hexagonal Zr2N2Se [P6_3/mmc], (10-10) surface plane, a half-occupied layer of Se termination above ZrN / r2SCAN / surface relaxation Δz of the outer Se atoms (relative to the slab center, outward positive): 0.17 Å
orthorhombic ThFe2Al10 [Cmcm], (110) surface plane, a half-occupied layer of Al termination above 3 Al / r2SCAN / work function: 4.37 eV
Pd2MnSn [Fm-3m], (111) surface, ending in half a plane of Mn over Pd / r2SCAN / mean of the two principal surface stresses (tension positive): 0.5 N/m
CuAu-type In0.5Ga0.5P, P_Ga / HSE06 / FWHM at 300 K of the luminescence from hole capture by a centre of charge +1: 0.36 eV
monoclinic SiSe2 [P2_1/c], Si_Se, 4e Wyckoff site, (x, y, z) = (0.16, 0.03, 0.2) / r2SCAN+rVV10 with HSE06 band edges / (+/0) level relative to the valence band maximum: 0.52 eV / (+/0) level's depth below the conduction band minimum: 2.57 eV / (0/-) level relative to the valence band maximum: 2.06 eV / (0/-) level's depth below the conduction band minimum: 1.03 eV / (-/2-) level relative to the valence band maximum: 2.65 eV / (-/2-) level's depth below the conduction band minimum: 0.44 eV
β-Ga2O3 [C2/m], S_O-V_Ga complex / HSE06 (remark: S_O–v_Ga can rearrange into a lower defect) / (0/-) level relative to the valence band maximum: 2.94 eV / (0/-) level's depth below the conduction band minimum: 1.24 eV / (-/3-) level relative to the valence band maximum: 3.04 eV / (-/3-) level's depth below the conduction band minimum: 1.14 eV
trigonal Bi2Ge2S5 [P-3m1], V_Bi / HSE06 (remark: By its imaginary polar vibration the perfect crystal would distort at 0 K, and these numbers are for the undistorted form) / (+/3-) level relative to the valence band maximum: 0.11 eV / (+/3-) level's depth below the conduction band minimum: 0.87 eV
tetragonal K2SrP4O12 [I-4], V_O, at (0.19, 0.75, 0.34), Wyckoff 8g, synthesis conditions most conducive to this defect / r2SCAN with HSE06 band edges (remark: further charges may be stable) / formation energy in the +2 charge state with the Fermi level at the valence band maximum: -3.88 eV / formation energy in the +1 charge state with the Fermi level at the valence band maximum: -1.17 eV / formation energy in the 0 charge state with the Fermi level at the valence band maximum: 1.11 eV
monoclinic CuMg(SeO4)2 [P2_1/c], (001) surface plane, O termination above O, Se, O and O, from the bulk band edges / r2SCAN / VBM depth below vacuum: 9.61 eV
orthorhombic Mg2GaSbN4 [Pmn2_1], (110) surface plane, GaN termination above MgN, from the bulk band edges / HSE06 / VBM depth below vacuum: 5.85 eV
Cu2S [P43212], interstitial Li, in the growth that favours it most / r2SCAN with HSE06 band edges / formation energy with the Fermi level at midgap: 1.28 eV
tetragonal NdRhSi3 [I4mm], (100) surface plane, NdRhSi3 termination above NdRhSi3 / r2SCAN / specific surface energy: 1.22 J/m²
tetragonal MgInAlTe4 [I-4], V_In / HSE06 (remark: further charges may be stable) / (2-/3-) level relative to the valence band maximum: 1.81 eV / (2-/3-) level's depth below the conduction band minimum: 0.37 eV
low-temperature La2WO6, W_i / r2SCAN with HSE06 band edges (remark: further charges may be stable) / unpaired-spin count for q = +6: 0.00 / unpaired-spin count for q = +5: 1 / unpaired-spin count for q = +3: 1 / unpaired-spin count for q = +2: 2 / unpaired-spin count for q = +1: 1 / unpaired-spin count for q = 0: 0.00
hexagonal Tb3WO6(BO3) [P6_3], (10-10) surface plane, O termination above O and O / r2SCAN / specific surface energy: 1.44 J/m²
cubic LiAlGe [F-43m], Ge_i, under the most favorable growth conditions for the defect / r2SCAN with HSE06 band edges (remark: further charges may be stable) / formation energy in the +2 charge state with the Fermi level at the valence band maximum: 2.60 eV / formation energy in the +1 charge state with the Fermi level at the valence band maximum: 2.97 eV / formation energy in the 0 charge state with the Fermi level at the valence band maximum: 3.37 eV
orthorhombic LaTa3O9 [Pnma], La_Ta, on the 8d position, fractional coordinates 0.22, 0.0, 0.28 / DD-RSH-CAM (remark: further charges may be stable) / (2+/2-) level relative to the valence band maximum: 1.86 eV / (2+/2-) level's depth below the conduction band minimum: 3.42 eV
tetragonal Cu2BeSiS4 [I-42m] / r2SCAN with HSE06 band edges / p-type pinning energy E_pin(p) − E_VBM: 0.17 eV / n-type doping limit (E_CBM − EF): 1.88 eV
PdGeSeS2 [C2/m], Se vacancy, in the growth that favours it most / r2SCAN+rVV10 with HSE06 band edges (remark: further charges may be stable) / formation energy with the Fermi level at midgap: 1.58 eV
orthorhombic In2AlN3 [Cmc2_1], N_In / r2SCAN with HSE06 band edges / (2+/0) level relative to the valence band maximum: 1.04 eV / (2+/0) level's depth below the conduction band minimum: 1.02 eV
monoclinic Ca7Ge2NbN9 [P2_1/m], V_Ge^×, lattice site 2e, (x, y, z) = (0.54, 0.25, 0.72), at the Ge-rich chemical potential / r2SCAN / change in total magnetic moment: 0.0 μ_B
monoclinic ZrO2 [P21/c], Ca on Zr's site next to Cl on O's site / HSE06 (remark: the host may rearrange around Ca_Zr–Cl_O(+1)) / metastable (+/0) level relative to the valence band maximum: 1.51 eV / metastable (+/0) level's depth below the conduction band minimum: 3.69 eV
tetragonal NiPt3 [P4/mmm], (100) surface plane, a half-occupied layer of NiPt termination above 2 Pt / r2SCAN / work function: 5.09 eV
tetragonal Mg2Cd3TeS4 [I-4m2], Ho_Cd, lattice site 2a (0 0 0), growth environment most favourable for its incorporation / r2SCAN+rVV10 with HSE06 band edges / formation energy with the Fermi level at midgap: 1.03 eV
monoclinic SrCF [C2/m], H_i / r2SCAN with HSE06 band edges / zero-phonon line for hole capture in charge state -1: 3.05 eV / lattice reorganization energy λ (h⁺ capture, initial q = -1): 2.32 eV
Nb0.5Cr0.5 [Im-3m], random solid solution / r2SCAN / alloy mixing energy E_mix: 194.1 meV atom⁻¹ / solid-solution interaction parameter W: 0.777 eV per shared site / crystal density: 7.70 g/cm^3 / volume in excess of the Vegard's law prediction: 1.7 %
tetragonal Cd3BeTe4 [I-42m], Li_Be, under the most favorable growth conditions for the defect / r2SCAN+rVV10 with HSE06 band edges / formation energy with the Fermi level at midgap: 0.03 eV
monoclinic Cu2GeO3 [Cc], (010) surface plane, O termination above Cu / r2SCAN / specific surface energy: 0.15 J/m²
tetragonal YScAl2 [P4/mmm], (100) surface plane, a half-occupied layer of Al termination above YSc / r2SCAN / specific surface energy: 1.45 J/m²
rhombohedral Y2ScInS6 [R3], V_In, under the most favorable growth conditions for the defect / r2SCAN with HSE06 band edges (remark: further charges may be stable) / formation energy with the Fermi level at midgap: 2.07 eV
monoclinic C14H8AgN5 [C2/c], (13-1) surface plane, NH termination above H, H, NH and 2 H, from the bulk band edges / HSE06 / electron affinity: 3.46 eV
half-Heusler LiAlSi, (311) surface plane, a half-occupied layer of Si termination above Al, from the bulk band edges / HSE06 / electron affinity: 3.75 eV